| crystal | case | method | remark | result |
|---|---|---|---|---|
| low-density amorphous InGaZnO4 (5.53 g/cm³) | O atom (bonded to 2 Ga and 1 Zn at 1.82 to 2.03 Å) (the higher in coupling of 2 such), melt-quench model no. 8, without defects | HSE06 on r2SCAN geometries | such values missed their lab check; a learned potential made the glass | ¹⁷O NMR quadrupolar coupling parameter C_Q 5.52 MHz |
| amorphous In-Ga-Zn-O (In:Ga:Zn = 5:1:6) | O atom (bonded to 3 In and 1 Zn at 2.11 to 2.14 Å), melt-quench model no. 4, without defects | LAK on r2SCAN geometries | such values missed their lab check; a learned potential made the glass | ¹⁷O NMR quadrupolar coupling parameter C_Q -3.53 MHz |
| amorphous In-Ga-Zn-O (In:Ga:Zn = 2:1:1) | O atom (bonded to 3 In and 1 Zn; to 3 In without the defect; 3.01 Å from the defect) at an O vacancy holding one H (charge -1; as H on metal; the missing O was bonded to 1 In and 2 Ga; nearest metals Ga at 1.9 Å, In at 2.0 Å, Ga at 2.7 Å, Zn at 3.1 Å and Zn at 3.3 Å) | HSE06 on r2SCAN geometries | such values missed their lab check; a learned potential made the glass; it may ionize in a larger cell; metals trap two of the electrons, and in HSE06 such forms are almost never as stable as charge +1 | ¹⁷O NMR quadrupolar coupling parameter C_Q 2.65 MHz |
| amorphous In-Ga-Zn-O (In:Ga:Zn = 3:2:1) | O atom (bonded to 2 In, 1 Ga and 1 Zn at 1.86 to 2.23 Å), melt-quench model no. 1, without defects | r2SCAN with semicore states | such values missed their lab check; a learned potential made the glass | ¹⁷O NMR quadrupolar coupling parameter C_Q -1.47 MHz |
| amorphous In-Ga-Zn oxide (In:Ga:Zn = 1:3:6) | O atom (bonded to 1 In, 2 Ga and 1 Zn; 2.71 Å from the defect) at interstitial H (charge +1; as a hydroxyl; nearest metals Ga at 2.4 Å, Zn at 2.4 Å, Ga at 2.6 Å, In at 2.9 Å and Ga at 3.1 Å) | DFT (r2SCAN) | such values missed their lab check; a learned potential made the glass | ¹⁷O NMR quadrupolar coupling parameter C_Q 2.42 MHz; asymmetry ηQ of the quadrupole coupling tensor 0.66 |
| a-In-Ga-O (cation ratio In:Ga = 1:1) | O atom (bonded to 1 In and 2 Ga at 1.85 to 2.09 Å), melt-quench model no. 1, without defects | HSE06 on r2SCAN geometries | such values missed their lab check; a learned potential made the glass; the sign means little, as η is near 1 | ¹⁷O NMR quadrupolar coupling parameter C_Q 2.81 MHz |
| amorphous In-Ga-Zn-O (In:Ga:Zn = 4:2:3) | O atom (bonded to 1 In and 1 Ga at 1.79 to 2.01 Å), melt-quench model no. 4, without defects | r2SCAN with semicore states | such values missed their lab check; a learned potential made the glass; the sign means little, as η is near 1 | ¹⁷O NMR quadrupolar coupling parameter C_Q -5.14 MHz |
| amorphous In-Ga-Zn oxide (In:Ga:Zn = 2:2:1) | O atom (bonded to 1 In, 2 Ga and 1 Zn; 3.78 Å from the defect) at interstitial H (charge +1; as a hydroxyl; nearest metals In at 2.4 Å, In at 2.6 Å, Ga at 2.7 Å, In at 3.1 Å and In at 3.3 Å) | LAK on r2SCAN geometries | such values missed their lab check; a learned potential made the glass; includes a lasting rearrangement of the glass | ¹⁷O NMR quadrupolar coupling parameter C_Q -2.16 MHz |